| Formula | Space group | Case | Theory | Remark | Result |
|---|---|---|---|---|---|
| rhombohedral TlBiSeTe(11-20) slab | #160 | 4.3 Å thick | DFT-LDA | - | electron affinity 3.85 eV |
| InGaNAs | R3m | neutral Ga-on-As antisite, 28-atom cell, from the pure elements | r2SCAN meta-GGA | doubtful: it includes the strain energy of another functional's geometry | formation energy 1.93 eV |